First-principles data

Crystal & System & Method & Remark & Minimum segregation energy over all sites, relative to a substitutional site in bulk NiAl (negative if bound) [eV] \\
\hline
Mg substituting for Ni at the Σ5 (310)[001] symmetric tilt grain boundary in NiAl with the CsCl structure & areal solute density 1/0.78 nm⁻² & RPBE & not checked against measurements & -1.07 \\